Mg2ScPd2 (C2/m), +0.8% uniaxial strain along [001] / PET-OMAD-S (machine-learned potential) / strain-induced change in total energy: 0.096 meV per atom / uniaxial stress (tension positive): 0.086 GPa
monoclinic LaIn2BiTeS3 (Pm, No. 6) / PET-OMat-S (machine-learned potential) / bulk modulus: 26 GPa
PdCoO2 delafossite, biaxial ε_∥ = +2.4%, (0001) plane / PBEsol+DMFT / largest paramagnetic-state d-shell local moment at long times: 0.059 μ_B / largest instantaneous d-shell magnetic moment: 1.039 μ_B / quasi-particle mass in units of the bare band mass: 1.244
tetragonal Ta2Hf5 (I4/mmm, No. 139) / optB88-vdW / DOS within ~0.2 eV of E_F: 1.493 states/eV per atom
monoclinic NaAg3Br3I (Cm, No. 8) / r²SCAN / formation energy from the elements: -0.80 eV per atom
PtAgCu3 (Cm) / HSE06 / calculated bandgap: 0.00 eV
trigonal BeZn2Se3 (P3m1, No. 156), at a pressure of 1 GPa / HISS / mean atomic volume: 20.5 A^3/atom
tetragonal NaAlZrO4 (I-4, No. 82) / MACE-MPA-0 (machine-learned potential) / lowest zone-center optical phonon frequency (negative if imaginary): 119.7 cm⁻¹